Compound  Space group  Case  Functional  Remark  Result
Hf3TaAl2C2  P-3m1  P-3m1 order with 0% unlike pairs  DFT (PBEsol)  -  average DOS within approximately ±0.4 eV of the Fermi level 0.335 states/eV per atom; energy relative to the P3m1 ordering 14.46 meV per atom
trigonal NbWSe2Te2  P3m1  under biaxial strain of +1% in the (0001) plane, other dimensions fixed  vdW-DF-cx  doubtful: the average over energy may be far from the value at the Fermi level itself, and can even change the other way  average DOS within approximately ±0.4 eV of the Fermi level 0.459 states/eV per atom
orthorhombic W-Co-Pt-Ni compound W6CoPtNi4  Amm2  ε_biax = -3% in the (100) plane  HSE06 hybrid DFT  -  average DOS within approximately ±0.4 eV of the Fermi level 0.517 states/eV per atom; elastic strain energy 51.59 meV per atom; half-trace of the in-plane stress tensor (compression negative) -21.78 GPa
tetragonal Ta-W-Mo compound TaW2Mo5  P4_2/mmc  -  HSE06 hybrid DFT  -  average DOS within approximately ±0.4 eV of the Fermi level 0.374 states/eV per atom